Task: estimate the PBE0@PBE result for GaAl2InAs3Sb (010) [Cm] (6.2 Å thick film).
Answer: E_vac − E_CBM 4.22 eV

Q: What does r2SCAN give for pyrite-type RhTe2 (001) (9.6 Å thick film)?
A: The electronic density of states near the Fermi level (within about 0.2 eV) is 0.477 states/eV per atom.